compound  space group  system  method  remark  result
α-quartz SiO2  P3221  Mg on Si's site next to Sn on Si's site, net spin 2 μB at charge +2 and 1 μB at charge +1, in a metastable form at charge +1  DD-r2SCAN  it has rearranged away from the named sites; the same atoms are lower as another defect; from an extrapolated curve; such barriers missed their lab check, and real ones can be far lower  classical activation energy for hole capture at charge +1, from the CC diagram 0.05 eV
4H-SiC  -  complex of a missing C atom and a missing C atom, both on k sites of C, spin moment 1 μB in charge state +1 and 0 μB in charge state 0  DD-r2SCAN  from an extrapolated curve; such barriers missed their lab check, and real ones can be far lower  height of the crossing point above the initial-state minimum in the configuration coordinate diagram, electron capture at q = +1 0.57 eV; classical activation energy for hole capture at charge 0, from the CC diagram 1.93 eV
monoclinic HfO2  P21/c  Ir at the Hf position, spin state with total moment 1 μB for defect charge 0 and 0 μB for defect charge -1  HISS  such barriers missed their lab check, and real ones can be far lower  height of the crossing point above the initial-state minimum in the configuration coordinate diagram, electron capture at q = 0 1.75 eV; Marcus barrier for electron capture in charge state 0 1.77 eV
β-Si3N4  -  Au at the Si position, spin state with total moment 2 μB for defect charge +1 and 1 μB for defect charge 0  r2SCAN meta-GGA  the spin is unsure; such barriers missed their lab check, and real ones can be far lower  classical activation energy for hole capture at charge 0, from the CC diagram 0.09 eV
Si-I  -  Au interstitial, total magnetization (μB): 1 for q = 0, 0 for q = -1, metastable minimum for q = 0  DD-r2SCAN  one charge is never the lowest (negative U); the carrier changes its orbital on the way; one vibration describes it poorly; from an extrapolated curve; such barriers missed their lab check, and real ones can be far lower  height of the crossing point above the initial-state minimum in the configuration coordinate diagram, electron capture at q = 0 0.30 eV; Marcus barrier for electron capture in charge state 0 0.01 eV
InGaZnO4  P2/m  Mn at the Ga position, ordered cation arrangement, net magnetization 4 μB (q = 0), 5 μB (q = -1)  HISS  such barriers missed their lab check, and real ones can be far lower  height of the crossing point above the initial-state minimum in the configuration coordinate diagram, electron capture at q = 0 0.08 eV; Marcus barrier for electron capture in charge state 0 0.08 eV; classical activation energy for hole capture at charge -1, from the CC diagram 0.49 eV; hole capture barrier from Marcus theory (initial charge state -1) 0.37 eV
monoclinic ZrO2  -  missing O atom, O site, CN = 4 (Zr), d_avg = 2.21 Å, M = 1 μB (q = +1), 0 μB (q = 0), metastable at q = +1  r2SCAN meta-GGA  such barriers missed their lab check, and real ones can be far lower  height of the crossing point above the initial-state minimum in the configuration coordinate diagram, electron capture at q = +1 0.06 eV; Marcus barrier for electron capture in charge state +1 0.05 eV
wurtzite GaN  -  Rh at the Ga position, spin state with total moment 0 μB for defect charge +2 and 1 μB for defect charge +1  HISS  from an extrapolated curve; such barriers missed their lab check, and real ones can be far lower  height of the crossing point above the initial-state minimum in the configuration coordinate diagram, electron capture at q = +2 1.98 eV
beta-Ga2O3  C2/m  W at the Ga position, Ga site with O coordination number 6 and average bond distance 2.00 Å, supercell moment 0 μB for charge +3, 1 μB for charge +2  r2SCAN meta-GGA  the host also self-traps holes; such barriers missed their lab check, and real ones can be far lower  classical activation energy for hole capture at charge +2, from the CC diagram 0.02 eV; hole capture barrier from Marcus theory (initial charge state +2) 0.01 eV
zinc blende Si0.5Ge0.5  -  missing Ge atom, atomically ordered alloy, net magnetization 1 μB/cell (q = -1), 2 μB/cell (q = -2)  HISS  the same atoms are lower as another defect; the spin is unsure; a lower electronic state was found; such barriers missed their lab check, and real ones can be far lower  height of the crossing point above the initial-state minimum in the configuration coordinate diagram, electron capture at q = -1 0.01 eV; Marcus barrier for electron capture in charge state -1 0.01 eV; hole capture barrier from Marcus theory (initial charge state -2) 0.74 eV